Simulation summary

Task: estimate the RPA@r2SCAN result for NiPd3InSn (#156).
Answer: enthalpy of formation -0.43 eV per atom

Task: estimate the HSE06 result for CdGe3Se2Te2 (#160).
Answer: theoretical E_gap 0.71 eV

Q: What does r2SCAN give for V2In2C (#194) (remark: doubtful: it includes the strain energy of another functional's geometry)?
A: The enthalpy of formation is -0.34 eV per atom.

Q: What does HSE06 give for NiAs-type AlP (#194) ((11-20) plane strained biaxially by -1.5%)?
A: The volume is 15.6 A^3/atom.

Task: estimate the MACE-MPA-0 (machine-learned potential) result for RuRh2Ga3 (P4/mmm).
Answer: lowest zone-center optical phonon frequency (negative if imaginary) 84.84 1/cm

Task: estimate the PBEsol result for TaNb3Pt2Si4 (#8).
Answer: density of electronic states g(E) within roughly 0.2 eV on either side of the Fermi level 0.346 states/eV per atom

Task: estimate the PBEsol+DMFT result for Sc3FeSn (#221).
Answer: largest long-lived d-shell local moment in the paramagnetic state 0.126 μB, max. instantaneous d moment 1.627 μB and m*/m_band 1.079

Q: What does SCAN give for Hf2MnIn (P4/mmm) (remark: doubtful: it includes the strain energy of another functional's geometry)?
A: The enthalpy of formation is -0.26 eV per atom.

Task: estimate the HSE06 result for Co2Cu3Pt3 (#6) (fixed Co2Cu3Ni3 cell).
Answer: density of electronic states g(E) within roughly 0.2 eV on either side of the Fermi level 0.300 states/eV per atom, spin polarization ratio near the Fermi energy -21.59 % and largest atomic spin magnetic moment 2.181 μB

Task: estimate the r2SCAN result for Ba2CaO3 (#164).
Answer: K_0 84 GPa

Task: estimate the PBEsol result for Pb4Hg2Se5Te (#164).
Answer: density of electronic states g(E) within roughly 0.4 eV on either side of the Fermi level 0.211 states/eV per atom, polycrystalline shear modulus in the Voigt-Reuss-Hill approximation 18.65 GPa, E_Hill 50.44 GPa, C11 80.89 GPa, C12 46.06 GPa and C13 45.28 GPa

Q: What does HSE06 give for GeSi5 (#21)?
A: The theoretical E_gap is 1.06 eV.

Task: estimate the r2SCAN result for TaCoNiAl (#216) (remark: doubtful: a missing or small moment may come from starting with too little spin, or none).
Answer: volume 12.9 A^3/atom

Task: estimate the LDA result for IrCuAl2 (Cmme) (-0.8% uniaxial strain along [010]).
Answer: density of electronic states g(E) within roughly 0.2 eV on either side of the Fermi level 0.086 states/eV per atom

Task: estimate the MACE-MPA-0 (machine-learned potential) result for Ba4O3 (#166).
Answer: polycrystalline shear modulus in the Voigt-Reuss-Hill approximation 13.51 GPa, E_Hill 35.56 GPa, C11 66.80 GPa, C12 25.00 GPa, C13 14.41 GPa and C33 53.12 GPa

Task: estimate the PBEsol result for Hf5ZrSn2Ge (#38) (uniaxial strain ∥ [010]: -2.4%).
Answer: density of electronic states g(E) within roughly 0.2 eV on either side of the Fermi level 0.383 states/eV per atom, strain energy E_s 6.551 meV atom⁻¹ and tension-positive uniaxial stress -4.152 GPa

Q: What does vdW-DF-cx give for VRuMn2 (#123) (remark: not the ground state)?
A: The net magnetization is 0.67 μB per atom.

Q: What does PBEsol give for MgZn2SSe2 (#156)?
A: The enthalpy of formation is -0.73 eV per atom.

Q: What does r2SCAN-L give for NbPt2Se5Te (P3m1)?
A: The density of electronic states g(E) within roughly 0.2 eV on either side of the Fermi level is 0.356 states/eV per atom.

Q: What does MVS give for Zr4HfAlN6 (#12) ((001) plane strained biaxially by -1%)?
A: The density of electronic states g(E) within roughly 0.4 eV on either side of the Fermi level is 0.250 states/eV per atom.

Q: What does MACE-MPA-0 (machine-learned potential) give for Ca2AgCuAs2 (#187)?
A: The lowest zone-center optical phonon frequency (negative if imaginary) is 19.36 1/cm.

Q: What does EAM (force field) give for W7Ni (#229) (remark: without LO-TO splitting)?
A: The highest-frequency Γ mode without LO–TO splitting is 245 1/cm.

Q: What does HSE06 give for MnGa2PO8 (#65)?
A: The largest atomic spin magnetic moment is 2.709 μB.

Q: What does PBEsol+DMFT give for FeCu3 (#63)?
A: The largest long-lived d-shell local moment in the paramagnetic state is 2.454 μB and the max. instantaneous d moment is 2.640 μB.